{"formula": "In-Zn-O in the amorphous phase (In:Zn at. ratio 1:2)", "case": "O atom (neighbours In at 2.09 Å (which has 5 O), In at 2.22 Å (6 O), In at 2.29 Å (6 O), In at 2.31 Å (6 O)), defect-free, quenched sample 6", "xc": "LAK ΔSCF on r²SCAN geometries", "remark": "not checked against measurements; a learned potential made the glass", "core-level O 1s binding-energy shift (relative to its element's mean in the defect-free film) [eV]": -0.23}
{"formula": "In-Ga-O in the amorphous phase (In:Ga at. ratio 1:5)", "case": "O atom (neighbours Ga at 1.82 Å (which has 4 O), Ga at 1.83 Å (4 O), Ga at 2.08 Å (3 O); 3.13 Å from the defect) at an O vacancy holding one H (charge -1; as H on metal; the missing O was bonded to 4 Ga; nearest metals Ga at 1.4 Å, Ga at 1.8 Å, Ga at 2.3 Å, Ga at 2.5 Å and Ga at 3.3 Å)", "xc": "r²SCAN ΔSCF", "remark": "not checked against measurements; a learned potential made the glass; it may ionize in a larger cell; metals trap two of the electrons, and in HSE06 such forms are almost never as stable as charge +1; without the cell's charged background, about 0.2 eV higher per unit of positive charge", "core-level O 1s binding-energy shift (relative to its element's mean in the defect-free film) [eV]": -0.16}
{"formula": "surface-hydroxylated (0001) α-Al2O3 (areal density of bridging OH = 15.3 nm⁻²)", "case": "O atom (in a molecule with no bond to the surface; bonded to C and Hf; accepting an H bond from O) of intact adsorbed Hf(MeCp)2Me(OMe), coverage 0.73 per nm²", "xc": "PBEsol ΔSCF on r²SCAN+rVV10 geometries", "remark": "not checked against measurements", "core-level O 1s binding-energy shift (relative to O bonded to C and Hf in gaseous Hf(MeCp)2Me(OMe)) [eV]": -0.90}
{"formula": "a-HfO2/a-InGaZn4O7 stack", "case": "O atom (bonded to 1 Ga at 1.83 Å and 2 Hf at 2.16 to 2.25 Å; 3.1 Å from the defect's centre; 0.8 Å into the amorphous HfO2 from the interface) at In on Hf's site (charge -1; 0.6 Å into the amorphous HfO2 from the interface) in a stack", "xc": "PBEsol ΔSCF on HSE06 geometries", "remark": "atoms' shifts narrowly missed their lab check; one small model of the interface", "core-level O 1s binding-energy shift (relative to the same atom without the defect) [eV]": -0.10, "initial-state part of the O 1s shift (relative to the same atom without the defect) [eV]": -0.15, "final-state (screening) part of the O 1s shift (relative to the same atom without the defect) [eV]": 0.05}
{"formula": "m-ZrO2(010) with TiN(001) top and bottom electrodes and 5.5 additional O atoms per nm²", "case": "O atom (bonded to 2 Zr at 1.99 to 2.18 Å and 1 La at 2.19 Å; bonded to the added La; 2.6 Å into the monoclinic ZrO2(010) from the electrode's outer plane) at La on Ti's site (0.6 Å outside the electrode's outer plane) in a stack", "xc": "r²SCAN ΔSCF", "remark": "atoms' shifts narrowly missed their lab check; one small model of the interface", "core-level O 1s binding-energy shift (relative to the same atom without the defect) [eV]": 0.01}
{"formula": "hydroxylated h-La2O3(0001) with 10.0 OH nm⁻²", "case": "surface O atom (bonded to H and 3 La; 0.3 Å below the adsorbate-free surface's top heavy atom) beside the adsorbed product of the step O-H* + TaCl5 → O-TaCl4* + HCl, coverage 0.83 per nm²", "xc": "HSE06 ΔSCF on r²SCAN+rVV10 geometries", "remark": "its lab check passed, but had no case like this; one of several forms of this termination; the surface is metastable, as it has a lower form; the substrate's O line converged slowly; the product may have lower forms; a little less sure, as it converged slowly", "core-level O 1s binding-energy shift (relative to the substrate's own line) [eV]": 2.13}
{"formula": "bixbyite Y2O3", "case": "(Zr_Y + Ca_Y) complex, charge 0, on the Y site with 6 O at 2.28 Å and the Y site with 6 O at 2.25 to 2.33 Å, atom: O with 1 Zr at 2.06 Å, 2 Y at 2.28 to 2.37 Å and 1 Ca at 2.46 Å, 2.1 Å from the defect", "xc": "PBEsol ΔSCF on r²SCAN geometries", "remark": "such values missed their lab check", "core-level O 1s binding-energy shift (relative to the perfect crystal) [eV]": 0.14}
{"formula": "HfO2 (amorphous) on WSe2 (monolayer)", "case": "O atom (bonded to 1 H at 0.96 Å and 2 Hf at 2.07 to 2.19 Å; 2.6 Å from the defect's centre; 1.6 Å into the amorphous HfO2 from the interface) at interstitial H (charge -1; 1.2 Å into the amorphous HfO2 from the interface) in a stack", "xc": "r²SCAN ΔSCF on HSE06+D3(BJ) geometries", "remark": "atoms' shifts narrowly missed their lab check; one small model of the interface", "core-level O 1s binding-energy shift (relative to the mean line inside the amorphous HfO2 without the defect) [eV]": 0.97}